Simulation summary

compound	system	functional	remark	result
gaseous OsCl3	name: osmium trichloride	r²SCAN-D4//ωB97X-D3(BJ)	not checked against measurements; includes a large, rough spin-orbit shift	anion VDE 2.79 eV
gaseous GaMe2I	name: iododimethylgallium	r²SCAN-D4//ωB97X-D3(BJ)	not checked against measurements; probably a little low, as the bonds to iodine come out too short	anion VDE 1.68 eV
gaseous Pt(OH)2	name: dihydroxoplatinum	PBE0-D3(BJ)//ωB97X-D3(BJ)	not checked against measurements	anion VDE 2.62 eV
gaseous CoOI2	name: diiodooxocobalt	ωB97M-V//ωB97X-D3(BJ)	not checked against measurements; spin-contaminated; not a one-electron transition, so may not be a spectrum's first strong band; probably a little low, as the bonds to iodine come out too short	anion VDE 4.80 eV
gaseous CoI	name: cobalt monoiodide	B2GP-PLYP-D3(BJ)//ωB97X-D3(BJ)	not checked against measurements; includes a large, rough spin-orbit shift; a ground state's spin is unsure; probably a little low, as the bonds to iodine come out too short	anion VDE 1.02 eV
gaseous Ti(NEt2)	name: (diethylamido)titanium	r²SCAN-D4//ωB97X-D3(BJ)	not checked against measurements	anion VDE 0.52 eV
gaseous SeCl(NEtMe)	name: chloro(ethylmethylamido)selenium	ωB97M-V//ωB97X-D3(BJ)	not checked against measurements; spin-contaminated	VDE (fragmented anion, loosely held together) 4.19 eV
gaseous Mo(CO)(CNMe)	name: carbonyl(methyl isocyanide)molybdenum	B2GP-PLYP-D3(BJ)//ωB97X-D3(BJ)	not checked against measurements; spin-contaminated	anion VDE 1.38 eV
gaseous WF3(OH)	name: trifluoro(hydroxo)tungsten	ωB97M-V//ωB97X-D3(BJ)	not checked against measurements; spin-contaminated	anion VDE 2.07 eV
gaseous InH(NMe3)	name: hydrido(trimethylamine)indium	PBE0-D3(BJ)//ωB97X-D3(BJ)	not checked against measurements; the ion is at best metastable	VDE (fragmented anion, loosely held together) 0.41 eV
gaseous P(NH2)	name: amidophosphorus	CCSD(T)//ωB97X-D3(BJ)	not checked against measurements	anion VDE 0.61 eV
gaseous RuMeF3	name: trifluoro(methyl)ruthenium	r²SCAN-D4//ωB97X-D3(BJ)	not checked against measurements	anion VDE 3.49 eV
gaseous SiH2(NHMe2)	name: (dimethylamine)dihydridosilicon	r²SCAN-D4//ωB97X-D3(BJ)	not checked against measurements; the ion is at best metastable	VDE (fragmented anion, loosely held together) 1.69 eV
gaseous Si(CH2tBu)F3	name: trifluoro(neopentyl)silane	r²SCAN-D4//ωB97X-D3(BJ)	not checked against measurements; the ion is at best metastable	anion VDE 1.75 eV
gaseous InMe3(thf)	name: trimethyl(tetrahydrofuran)indium	r²SCAN-D4//ωB97X-D3(BJ)	not checked against measurements; the ion is at best metastable	VDE (fragmented anion, loosely held together) 1.19 eV
gaseous IrO2I2	name: diiododioxoiridium	CCSD(T)//ωB97X-D3(BJ)	not checked against measurements; spin-contaminated; probably a little low, as the bonds to iodine come out too short	anion VDE 4.86 eV